DFT results

We ran DFT (r2SCAN) on GaInMg3O6 (R3m) (for T = 600 K) and found that its frequency below which heat is carried (50%) is 91 cm-1 and its frequency below which heat is carried (90%) is 287 cm-1.
When Lu2GeO5 (Pnma) (for T = 600 K) is calculated with DFT (r2SCAN), the frequency below which heat is carried (50%) is 49 cm-1 and the frequency below which heat is carried (90%) is 149 cm-1.